When a neutral As-on-P antisite (site 3 of 3) in Al8P6AsSb (Amm2) (32-atom cell, from the pure elements) is calculated with r2SCAN, the formation energy is 0.19 eV. We ran mBEEF on a V_Sb^{×} center in tetragonal GaGe2Sb (I-42d) (32-atom cell, from the pure elements) (remark: doubtful: it includes the strain energy of another functional's geometry) and found that its formation energy is 3.36 eV. When a V_Al^{×} center in tetragonal PtCu2Al (P4/mmm) (32-atom cell, from the pure elements) is calculated with PBEsol, the formation energy is 1.90 eV. We ran r2SCAN on a V_Pd^{×} center (site 4 of 4) in tetragonal Hf2Pd9Bi (P4/mmm) (24-atom cell, from the pure elements) and found that its formation energy is 1.51 eV. We ran GAM on a neutral V-on-Pd antisite (site 1 of 2) in VPd4Cu3 (Pmma) (32-atom cell, from the pure elements) (remark: doubtful: it includes the strain energy of another functional's geometry) and found that its formation energy is 0.36 eV. We ran SevenNet-0+D3(BJ) (machine-learned potential) on a V_In^{×} center (5-fold site) in rhombohedral Cd2In2O5 (R3m) (36-atom cell, from the pure elements) and found that its formation energy is 7.19 eV. When a V_O^{×} center in monoclinic Rb2Cd2OSe2 (C2/m) (28-atom cell, from the pure elements) is calculated with HSE06 (remark: doubtful: it includes the strain energy of another functional's geometry), the formation energy is 2.66 eV. We ran PET-OMat-S (machine-learned potential) on an As_Ga^{×} center (site 3 of 7) in monoclinic Ga7AlAs8 (Cm) (48-atom cell, from the pure elements) and found that its formation energy is 1.88 eV. We ran PBEsol on a Zn_Cu^{×} center (site 2 of 6) in monoclinic Mg3Cu8Zn (Cm) (36-atom cell, from the pure elements) and found that its formation energy is -0.19 eV. When a neutral S vacancy (next to 1 Ca and 5 Sr) in Sr4CaS5 (I4/mmm) (30-atom cell, from the pure elements) is calculated with r2SCAN, the formation energy is 5.40 eV. When a neutral Tl-on-K antisite in K2TlCl3 (Immm) (30-atom cell, from the pure elements) is calculated with PBEsol, the formation energy is 2.06 eV. When a V_Ti^{×} center in orthorhombic TiMoPd6 (Pmm2) (32-atom cell, from the pure elements) is calculated with PBEsol, the formation energy is 3.75 eV. We ran PBEsol on a V_Bi^{×} center in monoclinic Ti5InBi2 (C2/c) (32-atom cell, from the pure elements) and found that its formation energy is 1.89 eV. When a Mg_Si^{×} center in a sheet of MgSnSi2O6 (30-atom cell, from the pure elements) is calculated with SevenNet-0 (machine-learned potential), the formation energy is 3.55 eV. When a V_Se^{×} center (site 4 of 5) in a sheet of Ga6Se5S (36-atom cell, from the pure elements) is calculated with LDA (remark: doubtful: it includes the strain energy of another functional's geometry), the formation energy is 2.88 eV. We ran PBEsol on an O_i^{×} center in orthorhombic Zr4CO (Pnc2) (24-atom cell, from the pure elements) and found that its formation energy is -5.36 eV. When a neutral Ti-on-Hf antisite in a sheet of HfTiSnS6 (36-atom cell, from the pure elements) is calculated with MACE-MPA-0 (machine-learned potential) (remark: doubtful), the formation energy is 1.08 eV. We ran r2SCAN+D3(BJ) on a Ti_i^{×} center in rhombohedral Ti3InS6 (R-3) (40-atom cell, from the pure elements) (remark: doubtful: it relaxed to a cell whose proportions differ from the given one's by over 8%) and found that its formation energy is -1.24 eV. We ran LDA on an I_Te^{×} center (site 3 of 7) in triclinic As5Te7I (P1) (26-atom cell, from the pure elements) (remark: doubtful: it includes the strain energy of another functional's geometry) and found that its formation energy is -0.44 eV. When a V_Ga^{×} center (10-fold site) in trigonal Mg3Ag2Ga4Al2 (P-3m1) (44-atom cell, from the pure elements) is calculated with r2SCAN (remark: doubtful), the formation energy is 0.07 eV. We ran r2SCAN on a V_Ni^{×} center (site 2 of 3) in monoclinic IrNi5 (C2/m) (36-atom cell, Ir-rich) and found that its formation energy is 1.50 eV. We ran HSE06 on a neutral Al vacancy (next to 13 Cu and 1 Ru) in RuCu8Al3 (P3m1) (48-atom cell, from the pure elements) (remark: doubtful: it includes the strain energy of another functional's geometry) and found that its formation energy is 1.99 eV. We ran HSE06 on a V_Mg^{×} center in tetragonal Ca6MgGa (I4/mmm) (32-atom cell, from the pure elements) (remark: doubtful: it includes the strain energy of another functional's geometry) and found that its formation energy is 0.36 eV. When a V_W^{×} center (next to 1 Nb and 7 Ta) in orthorhombic Ta5NbW6 (Immm) (24-atom cell, from the pure elements) is calculated with PBEsol, the formation energy is 3.41 eV. When an Ag_Au^{×} center (site 1 of 4) in triclinic Au7Ag3 (P-1) (30-atom cell, Ag-rich) is calculated with PET-OMat-S (machine-learned potential), the formation energy is -0.16 eV. When a neutral Nb-on-Ta antisite (next to 12 Co and 4 Ta) in Ta3NbCo8 (P-4m2) (24-atom cell, from the pure elements) is calculated with PBEsol, the formation energy is 0.20 eV. When neutral vanadium on the zinc site (6-fold site) in rhombohedral ZnV2O4 (R3m) (28-atom cell, from the pure elements) is calculated with PBEsol (remark: doubtful: the cell isn't fully relaxed), the formation energy is -1.11 eV. We ran PBEsol on an At_Cd^{×} center in a sheet of CdAt2 (36-atom cell, At-rich) and found that its formation energy is 0.96 eV. When a neutral W vacancy in NbWS4 (P1) (36-atom cell, from the pure elements) is calculated with SG4 (remark: doubtful: it includes the strain energy of another functional's geometry), the formation energy is 6.28 eV. When a V_In^{×} center (site 2 of 2) in monoclinic In3AlP3As (Cm) (32-atom cell, from the pure elements) is calculated with r2SCAN (remark: doubtful: the cell, or its vacuum, may be too small for this result), the formation energy is 3.66 eV. We ran r2SCAN on a V_Zn^{×} center (site 4 of 4) in monoclinic LaAg4Zn8 (C2/m) (26-atom cell, from the pure elements) and found that its formation energy is 0.51 eV. When a V_Mo^{×} center in hexagonal ZrTaMo2S8 (P-6m2) (36-atom cell, from the pure elements) is calculated with rev-vdW-DF2, the formation energy is 5.75 eV.